DFT-LDA run on TlAg3Al2F10 (Pmm2) (remark: doubtful: it includes the strain energy of another functional's geometry) finished: Tl2AlF5–Ag2AlF5 mixing energy (I4mm endmembers as reference) = -0.080 meV/atom
rev-vdW-DF2 run on Tl3AgAl2F10 (Pmm2) (remark: doubtful: the cell and its end members may not have kept one structure) finished: Tl2AlF5–Ag2AlF5 mixing energy (I4mm endmembers as reference) = 8.685 meV/atom